Calculated properties

With hybrid DFT (HSE06), we obtain for a (110) slab of CsCl-type LaTl in Pm-3m (13.9-Å-thick slab) a calculated electronic band gap of 0.0 eV. Calculations on a (11-20) slab of Mo4GaGeC2 in P-6m2 (4.6-Å-thick slab) with HISS yield a calculated electronic band gap of 0.0 eV. Calculations on the (11-20) surface of V2AlN in P63/mmc (5.7 Å film) with hybrid DFT (HSE06) yield a calculated electronic band gap of 0.0 eV. With r2SCAN0, we obtain for Al2NP in P1 a calculated electronic band gap of 1.8 eV.